Within HSE06, interstitial Pt in cubic SZn is found to have a dNN(Pt–S) at q = +2 of 2.43 angstrom, a dNN(Pt–S) at q = +1 of 2.22 angstrom and a dNN(Pt–S) at q = 0 of 2.27 angstrom.
Within HSE06, interstitial Au in zinc-blende GaP (F-43m) (remark: a lower state may be missing; a further charge may be stable; this method missed its lab check) is found to have a most positive stable charge of 1 e and a minimum stable charge q_min of -1 e.
One CO molecule in As₂Se₃ in the amorphous state (diffusion bottleneck in a single cell, its center 2.24 Å from the closest atom of the guest-free glass, closest contact d(C–As) = 2.77 Å) was studied in rev-vdW-DF2 on r²SCAN+rVV10 geometries (remark: not checked against measurements; a learned potential made the glass; one of the path's saddles is unconfirmed, so the barrier may be too low; a lower path may be missing), where its permeation barrier (highest point on the lowest-barrier path through the glass, relative to the free gas) equals 0.76 eV and its migration energy Em (deepest site to the peak of the lowest-barrier path across the glass) equals 0.88 eV.
Within r²SCAN with half a core hole, an O atom (of a hydroxyl; neighbours Ga at 1.85 Å (which has 4 O), Zn at 1.97 Å (4 O); H at 0.984 Å; 0.98 Å from the defect) at interstitial H (charge +1; as a hydroxyl; nearest metals Ga at 2.4 Å, Zn at 2.5 Å, Ga at 2.6 Å, Zn at 3.1 Å and Zn at 3.1 Å) in amorphous gallium-zinc oxide (1:1 Ga:Zn) (remark: such values missed their lab check; a learned potential made the glass; includes a lasting rearrangement of the glass) is found to have a ΔE_onset (O K-edge XAS, relative to the same atom without the defect) of 1.22 eV and an E_centroid(with defect) − E_centroid(without defect) for the same atom's O K-edge absorption of 1.23 eV.
A pair made of F incorporated on the N sublattice and Be incorporated on the Ga sublattice in wurtzite GaN (in the q = -1 charge state) was studied in r2SCAN, where its average partial charge from Bader analysis of 2 nitrogen atoms 2.0 Å away from the defect center equals -1.74 e, its QTAIM charge of a single N atom 2.3 Å away from the defect centre equals -1.74 e, its QTAIM charge of a single Ga atom 2.7 Å away from the defect centre equals 1.65 e, its QTAIM charge of a single N atom 2.9 Å away from the defect centre equals -1.60 e, its 2-atom average QTAIM charge for the lower-valued of 2 kinds of Ga site 2.9 Å from the defect centre equals 1.15 e and its mean net Bader charge of 2 gallium atoms located 2.9 Å from the center of the defect (algebraically higher of 2 site types there) equals 1.61 e.
Within PBE0-D3(BJ)//ωB97X-D3(BJ), gaseous AgCl (name: silver monochloride) is found to have an adiabatic electron affinity (AEA) of 1.55 eV.
The reaction O-Sn(iPr)(NMe2)2* + H2O → O-Sn(iPr)(NMe2)(OH)* + HNMe2 (co-reactant's ligand exchange; following O-H* + Sn(iPr)(NMe2)3 → O-Sn(iPr)(NMe2)2* + HNMe2; the grafted Sn is bonded to one O and two OH of the surface) on hydroxylated β-Ga2O3(010), with 5.8 terminal OH and 5.8 bridging OH per nm² (1.37 nm² cell) was studied in transition-state theory on ωB97M-V//r²SCAN+rVV10 (remark: r2SCAN+rVV10 missed its lab check on barriers; a barrierless path may exist; a higher saddle may lie on the way; the barrier may be largely the molecule's release from another site; the products lie above the transition state; the reference surface relaxed to a lower form), where its lg(k/s⁻¹), adsorbed state → TS, at 400 °C equals 4.6.
The band of the symmetric C-H stretch of CH3 bonded to O (one mode per cell) at the reacting site after the step O-HfCl3* + MeOH → O-HfCl2(OMe)* + HCl (earlier: HfCl4 binds at O-H and loses Cl as HCl) on α-cristobalite SiO2(101) with 4.9 single silanols per nm² (1.6 nm² cell) was studied in rev-vdW-DF2 (remark: such values missed their lab check in r2SCAN+rVV10; the product may have lower forms), where its harmonic frequency equals 2923 cm-1.
polar Pca2₁ ZrO₂ with cation-site fractions of 3.12% Ca and 6.25% Nb (zero pressure, one Zr₂₉Nb₂CaO₆₄ SQS) was studied in HSE06 on r²SCAN+rVV10 geometries (remark: not checked against measurements), where its calculated energy gap (counting any defect levels) equals 4.7 eV.
An ordered monolayer of the alkyne C8H6 (R-C≡CH → RCC* + ½ H2, R = phenyl) on unfunctionalized RuAl(110) (2-molecule cell, 3.99 molecules/nm²) was studied in BEEF-vdW on rev-vdW-DF2 geometries (remark: this kind of calculation missed its lab check; r2SCAN+rVV10's magnetism here may be an artefact; such changes were mostly too negative), where its Φ_coated − Φ_uncoated equals -1.08 eV.
the gas-phase dissociative electron attachment e⁻ + RhCp(N2) → Rh(N2) + Cp⁻ was studied in CCSD(T)//ωB97X-D3(BJ) (remark: not checked against measurements; some of this molecule's thresholds have a large triples correction; a ground state's spin is unsure), where its 0 K thermochemical limit for the reaction equals 1.53 eV.
The reaction Al(OCH3)2* + F* + Si(CH3)3(OCH3)(g) → Al(OCH3)3* + SiF(CH3)3(g) at a top Al atom (originally bonded to 3 N and 3 F) on AlN(0001) with F at three quarters of a monolayer relative to the top Al layer (1.33 nm² supercell) was studied in rev-vdW-DF2//r²SCAN+rVV10 (remark: not checked against measurements; a state may be metastable; the polar slab has an unscreened field), where its reaction energy of ligand uptake equals -0.41 eV.
C on O's site next to C on O's site in HfO2 (Pca21) (charge -1, spin 1/2, on the O site with 4 Hf at a mean 2.18 Å and the O site with 4 Hf at a mean 2.18 Å, about C1 symmetry, nucleus: Hf with 5 O at 2.07 to 2.22 Å and 2 C at 2.14 to 2.18 Å, 2.18 Å from the atom with the most spin) was studied in HSE06 (remark: hardly checked against measurements for such a metal; the electron may be partly the host's own; the orbital term is left out, and may be large; the isotropic part lacks core polarization), where its principal component of A(¹⁷⁷Hf) with the smallest absolute value equals -9.81 MHz, its principal component of A(¹⁷⁷Hf) with the second-largest magnitude equals -10.8 MHz and its principal component of A(¹⁷⁷Hf) with the largest absolute value equals -11.1 MHz.
Within harmonic transition-state theory on optB88-vdW//rev-vdW-DF2, the reaction ScCl3* + SiH3* → ScCl2* + SiH3Cl* on Sc/Si-terminated ScSi(010) (axes c < a < b) (remark: the same calculation in rev-vdW-DF2 missed its lab check on barriers; no saddle was found on the path) is found to have a lg(kf/s⁻¹) at 200 °C, site-normalised, unit coverages of -13.4, a lg(kf/s⁻¹) at 300 °C, site-normalised, unit coverages of -8.8, a lg(kf/s⁻¹) at 400 °C, site-normalised, unit coverages of -5.5 and a log₁₀(k_−1/s⁻¹), reverse step, per site with θ = 1 for each reacting adsorbate, T = 300 °C of 11.1.
Within HSE06 on r²SCAN geometries, a Ga atom (neighbours O at 1.87, 1.90, 1.96 and 1.98 Å; H at 1.61 Å; nearest metal Ga at 2.75 Å; 1.61 Å from the defect) at an O vacancy with two H 3.9 and 4.1 Å away (charge 0; as two H on metals; the missing O was bonded to 3 Ga; the metals nearest to the vacant site are Ga at 2.1 Å, Ga at 2.1 Å, Ga at 2.8 Å, Ga at 2.9 Å and Ga at 2.9 Å) in amorphous indium-gallium oxide (1:5 In:Ga) (remark: such values missed their lab check; a learned potential made the glass; includes a lasting rearrangement of the glass) is found to have a ⁷¹Ga C_Q of -27.1 MHz and a quadrupolar asymmetry parameter ηQ of 0.50.
A vacancy on the Ga sublattice in zinc-blende GaSb (F4̄3m, No. 216) (charge -3, atom: Ga with 4 Sb at 2.63 to 2.68 Å, 4.2 Å from the defect) was studied in PBEsol ΔSCF on r²SCAN geometries (remark: such values missed their lab check, which had only other elements; one k-point can split like atoms by about 0.3 eV), where its ΔBE(Ga 2p) vs. defect-free bulk equals -0.63 eV.
An O atom (bonded to 3 In and 1 Zn; 3.11 Å from the defect) at an O vacancy (charge +2; the missing O was bonded to 2 In and 1 Ga; nearest metals Ga at 1.8 Å, In at 2.0 Å, In at 2.5 Å, In at 3.4 Å and Zn at 3.5 Å) in amorphous indium gallium zinc oxide with an atomic ratio of In:Ga:Zn = 3:1:1 was studied in LAK on r²SCAN geometries (remark: such values missed their lab check; a learned potential made the glass; includes a lasting rearrangement of the glass), where its ¹⁷O quadrupole coupling C_Q (eQV_zz/h) equals 1.80 MHz.
Within r²SCAN-D4//ωB97X-D3(BJ), the gas-phase protolysis Pt(CH3)3Cp + CH3CH2OH → Pt(CH3CH2O)(CH3)2Cp + CH4 (remark: the same calculation in ωB97M-V missed its lab check on activation energies) is found to have an enthalpy of activation at 298 K (singlet pathway, from separated reactants) of 146.0 kJ/mol.
the gas-phase dissociative ionization e⁻ + PMe2(OiPr) → PMe2 + OiPr⁺ (rearranged) + 2 e⁻ was studied in B2GP-PLYP-D3(BJ)//ωB97X-D3(BJ) (remark: not checked against measurements), where its 0 K thermochemical limit for the reaction equals 9.25 eV.
Within rev-vdW-DF2, the reaction NiCp(NO)* → Ni(cyclo[CCHCHCHCH])(NO)* + H* on Si-terminated NiSi2(111) precovered with 15.6 Ni per nm² (supercell area of 1.15 nm²) (remark: this method missed its lab check on clean surfaces' barriers; it binds differently on the clean surface) is found to have a transition-state energy relative to that on the clean surface, both referenced to the gas phase of -1.60 eV.
Within RPBE ΔSCF on r²SCAN+rVV10 geometries, a surface Ru atom (bonded to 4 H and 9 Ru; 0.1 Å above the adsorbate-free surface's top heavy atom) beside intact adsorbed CF on Ru(0001) surface with a monolayer of hydrogen adsorbed at fcc hollow sites (surface coverage 0.99 nm⁻²) (remark: its lab check passed, but had no case like this; at best metastable, as a reacted form is lower; a bond of the surface opens) is found to have a BE(Ru 3d5/2) relative to the Fermi edge with single-line experimental calibration of 279.94 eV and a XPS chemical shift of Ru 3d5/2 from the substrate component of -0.06 eV.
Within r2SCAN, interstitial Pd in ordered Mg₀.₅Zn₀.₅O (Pmc2₁, No. 26) (alloy with an ordered atomic arrangement) is found to have a dNN(Pd–O) at q = +3 of 2.04 angstrom, a dNN(Pd–O) at q = +1 of 2.03 angstrom and a dNN(Pd–O) at q = 0 of 2.03 angstrom.
The reaction ZnEt* → Zn* + Et* (further dissociation; following ZnEt2 → ZnEt* + Et*; the grafted Zn is bonded to three W of the surface) on clean W(110) (1.13 nm² supercell) was studied in transition-state theory on rev-vdW-DF2//r²SCAN+rVV10 (remark: not checked against measurements; the saddle may be that of another motion), where its log10 k (k in s⁻¹) at 100 °C equals 7.8, its log10 k (k in s⁻¹) at 200 °C equals 8.7, its log10 k (k in s⁻¹) at 300 °C equals 9.2 and its log10 k (k in s⁻¹) at 400 °C equals 9.6.
A pair made of interstitial F and B incorporated on the Si sublattice in zinc-blende Si₀.₅Ge₀.₅ (an ordered alloy, charge -1, spin 1/2, about C3v symmetry, nucleus: F with 1 B at 1.43 Å, part of the defect, 2.2 Å from the atom with the most spin) was studied in r²SCAN on HSE06 geometries (remark: this charge is never the stable one; probably depends on the cell's size), where its integrated spin magnetization in the atom's Voronoi volume equals 0.034 electrons.
the aqueous equilibrium [HfCl3(H2O)4]⁺ + Cl⁻ ⇌ [HfCl4(H2O)2] + 2 H2O was studied in ωB97M-V/SMD//B3LYP-D4 with 12 explicit outer waters (remark: this method missed its lab check; the method's mean absolute error on like measurements is 2.5 log units), where its log10 of the association constant at 25 °C equals -3.3 and its standard reaction Gibbs energy at 25 °C equals 19.1 kJ/mol.
Within rev-vdW-DF2, WOCl₄ adsorbed on (112)-oriented, Si-terminated tetragonal WSi₂ after prior adsorption of 6.4 Cl atoms/nm² (supercell area of 1.24 nm²) (remark: this method missed its lab check on clean surfaces; the surface itself rearranges; an adsorbed state may be short-lived; the layer has a lower arrangement that the search missed; may include a further rebuilding of the surface; the clean surface was searched harder than the layer; it binds differently on the clean surface) is found to have a change in adsorption energy relative to the clean surface (positive = weaker binding) of 1.82 eV.
A pair made of Te incorporated on the As sublattice and Ga on the As site in zinc-blende AsGa (Q = 0, S = 1/2, point group ~Cs) was studied in PBEsol on HSE06 geometries, where its total spin population on the As atoms equals 0.41 electrons, its total spin population on the Ga atoms equals 0.55 electrons and its total spin population on the Te atoms equals 0.04 electrons.
the reaction cyclo[C(CH3)CH2CH2CH2CH]* → cyclo[C(CH3)CH2CH2CHCH]* + H* on Si-terminated HfSi(210) (axes b < c < a) was studied in rev-vdW-DF2 (remark: not checked against measurements), where its energy change of the surface reaction, each species adsorbed on its own equals 0.45 eV.
Within r2SCAN, an O atom (bonded to 1 In and 2 Ga; 2.99 Å from the defect) at an O vacancy (charge 0; the missing O was bonded to 2 In and 1 Zn; nearest metals In at 1.7 Å, In at 1.9 Å, Zn at 2.0 Å, Zn at 2.9 Å and Ga at 3.6 Å) in amorphous indium gallium zinc oxide with an atomic ratio of In:Ga:Zn = 2:1:2 (remark: not checked against measurements; a learned potential made the glass; with the core hole its sign may differ) is found to have an O 1s binding energy shift without final-state effects, relative to the O average in the defect-free film of 0.37 eV and an initial-state ΔBE(O 1s) vs. the same atom without the defect of 0.09 eV.
Zr segregant at the N-terminated Rh(111)/TiN(111) coincidence interface (1 solute per 1.00 nm², 16:13 surface unit cell match, twist angle 13.9°, TiN strain -0.4% and -0.4%) was studied in r2SCAN (remark: not checked against measurements; an idealized interface, with no sites tried inside the TiN; the host has moments that may be an artifact), where its free-surface segregation energy of a solute from a substitutional site in bulk Rh to the Rh fracture surface (negative if bound) equals -0.32 eV.
Ir(cod)* → Ir(cyclo[CCH₂CH₂CHCHCH₂CH₂CH])* + H* on Ir(100) (cod: 1,5-cyclooctadiene) was studied in RPBE//rev-vdW-DF2 (remark: this method puts whole depositions too far uphill), where its energy change of the surface reaction, each species adsorbed on its own equals 0.33 eV.
Within rev-vdW-DF2, the reaction 3 Al(CH3CH(CH2)CH3)3(g) + Zr(N(CH3)2)3Cp(g) → ZrAl3(s) + 7/6 CH3CH(CH3)CH3(g) + 47/6 CH3C(CH2)CH3(g) + 3 CH3NCH2(g) + 5/3 CH3CCH(g) + 4 H2(g) (remark: this method missed its lab check, putting depositions too far uphill) is found to have an electronic energy of reaction of 10.85 eV, a Gibbs free energy change at 200 °C for gaseous reactants and products each at 1 bar of -0.47 eV, a Gibbs free energy change at 300 °C for gaseous reactants and products each at 1 bar of -2.52 eV and a Gibbs free energy change at 400 °C for gaseous reactants and products each at 1 bar of -4.56 eV.